Calculated properties

missing silicon atom with 2 added H near the interface of amorphous SiO2 on amorphous InGaZnO4, 1.8 Å into the a-SiO2 from interface 1 | HSE06 hybrid DFT (remark: one site in one model; shallow levels aren't counted; includes a wider rearrangement of the stack) | stable charge with the Fermi level at the VBM of amorphous InGaZnO4 2 e | stable charge with the Fermi level at the CBM of amorphous InGaZnO4 -2 e
cubic Y2O3, Si–Ca complex (Si_Y–Ca_Y), charge -1, spin 1/2, on the Y site with 6 O at a mean 2.28 Å and the Y site with 6 O at a mean 2.28 Å, about C1 symmetry, nucleus: Si with 4 O at 1.66 to 1.70 Å, part of the defect, 3.75 Å from the atom with the most spin | HSE06 hybrid DFT (remark: this charge is never the stable one) | net spin on the atom (in its Voronoi cell) 0.005 electrons | net s spin on the atom (in its PAW sphere) 0.002 electrons | net p spin on the atom (in its PAW sphere) 0.002 electrons
cubic GaSb (F-43m), tellurium on the antimony sublattice at the Sb-core 30° Shockley partial dislocation, Burgers vector 1/6⟨112⟩, line along ⟨110⟩, glide plane (111), core structure: glide set, with its core atoms paired along the line, one defect per 17.3 Å of line | HSE06 on r²SCAN geometries (remark: the same calculation in r2SCAN missed its lab check in Si; includes the potential of a charged line, which depends on the cell; an electronic state is unsure) | binding energy to the dislocation (positive if they attract, Fermi level 0.1 eV above the valence band) -0.02 eV | binding energy to the dislocation (positive if they attract, Fermi level 0.65 eV above the valence band) 0.89 eV
bare Au(111), reaction TiCl4 → TiCl3* + Cl* (dissociative adsorption), 1.16 nm² cell | r²SCAN+rVV10 (remark: this method missed its lab check on barriers) | activation barrier (from the adsorbed state) 0.52 eV | transition-state energy (relative to the separated reactants) -0.16 eV | reverse barrier 0.13 eV | overall barrier (largest rise from any state to a later one) 0.52 eV
amorphous indium zinc oxide with an atomic In:Zn ratio of 5:1, Zn atom (bonded to 4 O; 3.04 Å from the defect) at an O vacancy (charge 0; the missing O was bonded to 3 In; nearest metals In at 1.8 Å, In at 1.9 Å, In at 2.4 Å, Zn at 3.0 Å and In at 3.8 Å) | HSE06 on r²SCAN geometries (remark: such values missed their lab check; a learned potential made the glass) | quadrupole coupling C_Q of ⁶⁷Zn -21.4 MHz
cubic CoFe (Pm-3m), under uniaxial tension along [110], all other stress components relaxed | GGA-PBEsol | magnetic moment (per 2-atom cell, at 12.5% tensile strain) 4.46 μB
cubic BP, La substitutional on B (La_B), spin-1/2 defect with net charge +1, La in an off-center position | r2SCAN meta-GGA (remark: rough, as its electronic state depends on the k-points; rough, as an atom is too loosely held to be harmonic) | stretching force constant between La and P (the 2 nearest P among the neighbors of La and of its starting site) 12.5 eV/Å² | stretching force constant between La and P (the 3rd nearest P among the neighbors of La and of its starting site) 11.3 eV/Å² | stretching force constant between La and P (the 4th nearest P among the neighbors of La and of its starting site) 8.6 eV/Å² | stretching force constant between La and B (the nearest B among the neighbors of La and of its starting site) 3.1 eV/Å²
a single Co adatom on Ta(110) with Mo in a quarter of its top layer | RPBE (remark: the same calculation in r2SCAN+rVV10 missed its lab check on metal adatoms; functionals disagree on its spin; the added element's arrangement is assumed) | adsorption energy from the free atom (negative if bound) -4.262 eV
ZrSiO4 (I41/amd), Al on Si's site next to a vacancy of O, charge 0, spin 1/2, about Cs symmetry, nucleus: Zr with 8 O at 2.12 to 2.28 Å, 3.63 Å from the atom with the most spin | PBEsol on HSE06 geometries (remark: the isotropic part lacks core polarization) | axial ⁹¹Zr hyperfine coupling b (A∥ = a + 2b) -1.80 MHz
hexagonal GaN, Fe–Cd complex (Fe_Ga–Cd_Ga), charge -1, spin 5/2, about Cs symmetry, nucleus: Fe with 4 N at 1.90 to 1.99 Å, part of the defect and with the most spin | r²SCAN on HSE06 geometries (remark: transition-metal guests' couplings missed their lab check; the orbital term is left out, and may be large) | isotropic ⁵⁷Fe hyperfine coupling a -10.7 MHz | axial ⁵⁷Fe hyperfine coupling b (A∥ = a + 2b) -0.22 MHz
amorphous indium gallium oxide with an atomic In:Ga ratio of 1:5, O atom (bonded to 4 Ga; 3.53 Å from the defect) at interstitial H (charge +1; as a hydroxyl; nearest metals Ga at 2.3 Å, Ga at 2.6 Å, Ga at 2.8 Å, Ga at 2.8 Å and Ga at 2.8 Å) | LAK on r²SCAN geometries (remark: such values missed their lab check; a learned potential made the glass) | quadrupole coupling C_Q of ¹⁷O -4.44 MHz
regular silicon–oxygen bond near the interface of SiO2 on Si0.75Ge0.25(001) strained to silicon, 0.8 Å into the amorphous SiO2 from interface 1, total charge 0, reaction: among the atoms of Si-O + HCl, a step that breaks Cl-H and forms Si-Cl and O-H | r2SCAN meta-GGA (remark: one path at one site in one model; a more direct path may be much lower; not checked against measurements) | forward barrier 1.32 eV | reverse barrier 0.08 eV
diamond-cubic Ge (Fd-3m), substitutional Hg (Hg_Ge), ground-state configuration in each charge state | r2SCAN meta-GGA (remark: the spin is unsure) | transition level above valence band (0/-1) 0.04 eV | pressure coefficient of the transition level's height above the valence band (0/-1) 2 meV/GPa | pressure coefficient of the transition level's depth below the conduction band (0/-1) 45 meV/GPa [lab value: Ge (Fd-3m): defect level above the valence band = 230 meV (for Hg, acceptor)]
bare Si0.5Ge0.5(100), with buckled dimers (p(2×2)), one impact of a neutral 35 eV Ar atom, incident along the normal, aimed at a point 0.1 Å from the middle of the widest gap between the top atoms, on a line that passes 0.51 Å from Ge 2.9 Å below the top and 1.52 Å from Ge 4.3 Å below the top, slab at 0 K | r²SCAN molecular dynamics (remark: one trajectory, not a mean) | greatest depth of the Ar (below the host's highest atom, negative above it) 1.89 Å | closest approach of the projectile to any Ge atom 1.51 Å | closest approach of the projectile to any Si atom 1.99 Å | greatest recoil energy of any of the slab's Si atoms 5.22 eV | greatest recoil energy of any of the slab's Ge atoms 14.27 eV
nitrided SiO2 on the polar faces of 4H-SiC, O vacancy (charge +2; 4.3 Å into the amorphous SiO2 from the interface at the C face (000-1) of 4H-SiC; nearest its centre are O at 2.3 Å, O at 2.6 Å and Si at 2.7 Å) in a stack | PBEsol on HSE06 geometries (remark: atoms' shifts narrowly missed their lab check; one small model of the interface; atoms move off their sites) | initial-state Si 2p binding-energy shift caused by the defect (one atom 2.9 Å from the defect's centre) 2.30 eV | initial-state O 1s binding-energy shift caused by the defect (one atom 3.1 Å from the defect's centre) 1.27 eV | initial-state O 1s binding-energy shift caused by the defect (one atom 3.2 Å from the defect's centre) 1.96 eV | initial-state O 1s binding-energy shift caused by the defect (one atom 3.3 Å from the defect's centre) 1.45 eV | initial-state O 1s binding-energy shift caused by the defect (one atom 3.4 Å from the defect's centre) 1.67 eV | initial-state Si 2p binding-energy shift caused by the defect (one atom 3.5 Å from the defect's centre) 1.05 eV
Si(110) slab with H atoms on the remaining surface sites, band of the bend of GeH bonded to Ge and two Si (2 modes per cell) at the reacting site after the step SiH3CH3(g) → SiH2CH3* + H* (at two bonded surface atoms (bare Ge and bare Ge)), computational cell 1.3 nm² in area | r²SCAN+rVV10 (remark: the product may have lower forms) | harmonic wavenumber of the band's lowest mode 577 cm-1 | harmonic wavenumber of the band's highest mode 582 cm-1
hydroxylated (-111) face of monoclinic-phase HfO2 bearing 2.3 terminal and 2.3 bridging OH groups per square nanometer, Cl atom (in Cl4W; bonded to W, and to Hf of the surface; Cl-W 2.44 Å, Cl-surface Hf 2.73 Å; one of 2 alike) of the adsorbed product of the step O-H* + WCl5 → O-WCl4* + HCl, surface coverage 0.76 nm⁻² | r²SCAN+rVV10 (remark: the product may have lower forms) | height above the adsorbate-free surface's top heavy atom 0.5 Å
trigonal V2N (P-31m), Zn diffusing by the vacancy mechanism, on the V sublattice, in a pair with one V vacancy | optB86b-vdW on r²SCAN geometries (remark: not checked against measurements; a structure wasn't relaxed in its final electronic state; activation energies built on it missed their lab check) | migration barrier (within the (001) plane) 2.64 eV | upper bound on the migration barrier (in all three dimensions) 2.79 eV | top of the highest hop in which the guest moves (above the lowest guest-vacancy pair) 0.53 eV
amorphous indium gallium oxide with an atomic In:Ga ratio of 1:1, O atom (bonded to 2 In and 1 Ga at 1.85 to 2.17 Å), defect-free, melt-quenched sample 5 | r²SCAN with semicore states (remark: such values missed their lab check; a learned potential made the glass) | quadrupole coupling C_Q of ¹⁷O 5.94 MHz
SiH3SiH2SiH2 adsorbed on Si-terminated C54-TiSi2(111) precovered with 10.3 CH3 per nm², 1.36 nm² cell | rev-vdW-DF2 (remark: the surface itself rearranges; the layer rearranges into a higher form than its reference, and a lower one may exist; the layer has a lower arrangement that the search missed; may include a further rebuilding of the surface) | shortest bond from adsorbate Si to surface Si 2.46 Å | longest Si-H bond length within the adsorbate 1.51 Å | longest Si-Si bond length within the adsorbate 2.37 Å
an O vacancy holding one H in amorphous In-Al-Zn oxide (In:Al:Zn = 3:1:2), Fermi level at the conduction band minimum, against ½O2 and ½H2 | DD-PBE0 (remark: a learned potential made the glass; not checked against measurements; some of its traps are shallow in r2SCAN, and may ionise in a larger cell; at some sites another trap is over 1 eV lower) | standard deviation over sites of the formation energy (charge -1) 0.68 eV
polar orthorhombic ZrO2 (space group 29) with cation-site Sc at 12.5% and compensating O vacancies on 3.12% of the O sublattice, (001) film with ε_xx = ε_yy = +2% in the film plane, one Zr28Sc4O62 SQS supercell, homogeneous reversal via space group Pbcm, O atoms traversing the cation planes | r2SCAN meta-GGA (remark: not checked against measurements; the polar phase is strongly distorted) | switching barrier 181.8 meV per formula unit | energy of the reversed state relative to the start, with the dopants left in place 10.2 meV per formula unit | spontaneous polarization (half the charge switched along c) 80.3 μC/cm²
O-vacancy defect near the interface between HfO2 and GaN(0001), 1.5 Å into amorphous HfO2 from interface 2 (N face, (000-1), of GaN), site bonded to 3 Hf | r2SCAN meta-GGA (remark: one site in one model; the defect moves or rebonds away from this site; the same calculation in HSE06 missed its lab check) | transition level above valence band of GaN (+1/0) 1.56 eV
B1 MgO, N substitutional on O (N_O), overall spin moment 2 μB when the defect charge is +1, 1 μB when it is 0 | HISS (remark: from an extrapolated curve; such barriers missed their lab check, and real ones can be far lower) | classical capture barrier from the configuration-coordinate curves (hole capture at charge 0) 0.03 eV
HfZrO4 (Pc), Hf vacancy (V_Hf), overall spin moment 1 μB when the defect charge is -3, 0 μB when it is -4 | DD-r²SCAN (remark: one charge is never the lowest (negative U)) | transition level above valence band (-3/-4) 2.16 eV | transition level below conduction band (-3/-4) 4.17 eV
reaction AlCpCl2* → AlCpCl* + Cl* on Al-terminated D023-ZrAl3(110) | RPBE//rev-vdW-DF2 (remark: this method puts whole depositions too far uphill) | reaction energy (each species adsorbed separately) -0.13 eV
one Cd atom on a free-standing GaSe monolayer missing one Se atom from its upper face, binding site reached from above, in-plane periodic sheet, 63 atoms per cell excluding the adatom | r²SCAN+rVV10 | highest filled level relative to the vacuum (on the atom's side) -5.52 eV | lowest empty level relative to the vacuum (on the atom's side) -4.01 eV
Σ43 (335)[1-10] symmetric tilt grain boundary in fcc Cu, uniaxial tension normal to the boundary at 0 K, in-plane lattice fixed, 44-site bicrystal, narrowest width 2.5 Å, boundary spacing 12 Å | GGA-PBEsol (remark: not checked against measurements; the cell's two boundaries interact) | change in the ideal tensile strength from the perfect crystal's (that being pulled the same way in its smallest cell) -21.3 %
ring fragment cyclo[C(CHC)CHCHCHCH] adsorbed on the Al-terminated Ni2Al3(10-11) facet | r²SCAN+rVV10//rev-vdW-DF2 (remark: the same calculation in rev-vdW-DF2 missed its lab check) | formation energy (against CH4(g) and H2(g)) 7.64 eV
the reaction TiF4* → TiF3* + F* on Al-terminated Al3Ti(110) precovered with 3.6 CH3CH(CH2)CH3 per nm², 1.4 nm² cell | r²SCAN+rVV10//rev-vdW-DF2 (remark: the same calculation in rev-vdW-DF2 missed its lab check on clean surfaces' barriers; the saddle has no imaginary mode on a rigid slab; the layer rearranges into a higher form than its reference, and a lower one may exist) | activation barrier from the adsorbed reactant 0.85 eV | energy of the transition state relative to the gas-phase reactant -1.08 eV | energy of the transition state less that on the clean surface, both relative to the gas 0.44 eV
dissociation of [Bi(C6H5N3)(H2O)7]³⁺ into [Bi(C6H5N3)(OH)(H2O)6]²⁺ and H⁺ in water, ligand, in any protonation state: benzotriazole | ωB97M-V/SMD//B3LYP-D4 with 12 explicit outer waters (remark: this method missed its lab check; the method's mean absolute error on like measurements is 1.6 log units) | pKa at 25 °C 0.5 | standard Gibbs energy of reaction at 25 °C 3.0 kJ/mol
adsorbate-free Mo(110), band of the rock of CH3 bonded to C (mixed with the bend of CH bonded to two C and three Mo; bend of CH bonded to two C, Mo and Pt; one mode per cell) at the reacting site after the step Pt(MeCp)Me3 → Pt(MeCp)Me2* + Me*, computational cell 1.1 nm² in area | r²SCAN+rVV10 (remark: not checked against measurements; other bonds also changed, which the equation doesn't show; the product may have lower forms) | infrared intensity (per cell, field normal to the surface) 0.0 km/mol